PdRh₂ (I4/mmm), Cu(Rh) center, sublattice concentration 1/18
functional: r2SCAN
substitution energy: 0.04 eV